First-principles data

RhSbP (P21/c) by r2SCAN meta-GGA => bulk-to-shear modulus ratio 1.56, speed of longitudinal sound waves 5.89 km/s, transverse sound velocity 3.46 km/s, average elastic wave velocity vm 3.84 km/s, Debye temperature θD 432 K, minimum lattice thermal conductivity κ_min 1.0 W/m-K
W2Ga3Al4 (C2/m) by r2SCAN meta-GGA => W 5d orbital occupancy per atom 5.4, tungsten 5d band centre (filled states only, Fermi level at zero) -2.73 eV, Ga 4s orbital occupancy per atom 1.0, gallium 4s band centre (filled states only, Fermi level at zero) -7.16 eV, Ga 4p orbital occupancy per atom 2.1, gallium 4p band centre (filled states only, Fermi level at zero) -4.80 eV
Mg2HfFeRh4 (P4/mmm) by r2SCAN meta-GGA => absorption cross section per unit volume of a small sphere in water from 400 to 700 nm 13 μm²/μm³, absorption cross section per unit volume of a small sphere in water from 700 to 1350 nm 4.4 μm²/μm³
YBiHgO4 (C2/m) by r²SCAN shifted to the HSE06 gap => lowest photon energy with direct absorption coefficient α_dir ≥ 1 μm⁻¹ 3.22 eV, calculated blueshift of the absorption onset from the bandgap 0.15 eV, lowest photon energy with direct absorption coefficient α_dir ≥ 10 μm⁻¹ 3.85 eV, 589 nm absorption coefficient due to k-conserving transitions 0.00 per μm, η_max of an ideal 0.5 μm thick solar cell (direct transitions only) 2.6 %
lithium tetracyanoborate (P-43m) by r²SCAN shifted to the HSE06 gap => n(0) 1.54, electronic contribution to the dielectric constant 2.36, optical constant n at 589 nm 1.55, constringence 47, lowest photon energy with direct absorption coefficient α_dir ≥ 1 μm⁻¹ 8.13 eV, calculated blueshift of the absorption onset from the bandgap 0.10 eV
CrCuAu6 (P4/mmm) by r2SCAN meta-GGA => CIELAB lightness 81, CIELAB a* 7, CIELAB b* (+ yellow, − blue) 7, CIE 1976 a,b chroma 10
MgAg2 (I4/mmm) by r2SCAN meta-GGA => Bader volume averaged over Mg sites 6.2 Å^3, Bader volume averaged over Ag sites 23.4 Å^3
Co5PdPt6 (Cmmm) by r2SCAN meta-GGA => volume per atom 14 A^3/atom
Cs6TeI2Br2 (C2/m) by r²SCAN+rVV10 => principal component of the electric field gradient at the tellurium site 3.88 ×10²¹ V/m², Te-site field-gradient asymmetry parameter 0.03, principal component of the electric field gradient at the iodine site -1.21 ×10²¹ V/m², I-site field-gradient asymmetry parameter 0.23, I quadrupolar coupling constant CQ (absolute value) 20.1 MHz, highest I NQR frequency 5.96 MHz
Ga2PoSe4 (I4/m) by r²SCAN+rVV10 => electron eff. mass (ab plane) 0.25 mₑ, electron effective mass along the c axis 0.35 mₑ
Fe2Rh9Ir (P4/mmm) by r²SCAN+SOC => magnetocrystalline anisotropy coefficient -1.77 MJ/m³, MCA energy -0.90 meV per magnetic atom
lutetium oxycarbonate (Fmm2) by r2SCAN meta-GGA => shortest C–O bond length 1.28 Å, shortest Lu–O bond length 2.16 Å
HgS2O6F2 (P-3) by r²SCAN+rVV10 => E_above_hull 0.0 meV atom⁻¹, cohesive energy of the solid 3.76 eV/atom, density 4.15 g/cm^3, energy of formation including the spin-orbit interaction -1.416 eV/atom
Cs2PdBrCl5 (I4mm) by r²SCAN+rVV10 => effective mass of electrons 0.82 mₑ
WIrPt (Imm2) by r2SCAN meta-GGA => worst-axis resistivity scaling figure of merit ρ0 × λ 26.0 ×10⁻¹⁶ Ω m²
La3CoCu2 (Pnma) by r2SCAN meta-GGA => 5d-projected local density of states at the Fermi level per eV per lanthanum atom 1.04, 4f-projected local density of states at the Fermi level per eV per lanthanum atom 0.094, 3d-projected local density of states at the Fermi level per eV per cobalt atom 0.70, 3d-projected local density of states at the Fermi level per eV per copper atom 0.085
La8AgAl2 (Immm) by r2SCAN meta-GGA => width of the photon-energy range with hyperbolic dispersion 0.00 eV, average imaginary part of the interband relative permittivity (800–2500 nm) 53
MgMn5Ti(PO4)6 (P1) by r²SCAN+U shifted to the HSE06 gap => principal refractive index at 589 nm (axis nearly normal to the ab plane) 1.76, refractive index at 589 nm in a direction 27° from the b axis 1.88, real part of the refractive index at 589 nm with the electric field 26° off the a axis 1.96
MgCo2IrC (P4/mmm) by r2SCAN meta-GGA => formation energy -0.1 eV/atom
Co2NbIn (P4/mmm) by r2SCAN meta-GGA => Nb quadrupolar coupling constant CQ (absolute value) 41.6 MHz, highest Nb NQR frequency 6.93 MHz, principal component of the electric field gradient at the indium site -11.5 ×10²¹ V/m², In-site field-gradient asymmetry parameter 0.00, In quadrupolar coupling constant CQ (absolute value) 214 MHz, highest In NQR frequency 35.7 MHz
Sr6Rh2Au (P-31m) by r2SCAN meta-GGA => Bader volume averaged over Sr sites 28.7 Å^3, Bader volume averaged over Rh sites 52.9 Å^3, Bader volume averaged over Au sites 63.1 Å^3
Sr2Cu6Ge2P3 (I4/mmm) by r2SCAN meta-GGA => Cu 3d orbital occupancy per atom 9.7, copper 3d band centre (filled states only, Fermi level at zero) -3.38 eV, Ge 4s orbital occupancy per atom 1.6, germanium 4s band centre (filled states only, Fermi level at zero) -8.95 eV, Ge 4p orbital occupancy per atom 3.4, germanium 4p band centre (filled states only, Fermi level at zero) -3.27 eV
Cs2CdH4 (Pnma) by r2SCAN meta-GGA => DOS effective mass md* of the conduction band 1.5 mₑ, effective density of states at the conduction band edge at 300 K 4.4e+19 cm^-3, gap to the next-higher conduction band 0.00 eV, hole effective mass 2.9 mₑ, DOS effective mass m*_DOS (holes) 7.0 mₑ, effective density of states for holes at T = 300 K 4.7e+20 cm^-3
V4InC2P (P-6m2) by r2SCAN meta-GGA => bare plasma frequency ωpl 3.10 eV, Fermi-surface rms average of vF 2.84 ×10⁵ m/s, interconnect figure of merit ρλ 16.0 ×10⁻¹⁶ Ω m², minimum plasma frequency 2.38 eV, max. plasma freq. 3.40 eV, ρ × λ (best axis) 13.4 ×10⁻¹⁶ Ω m²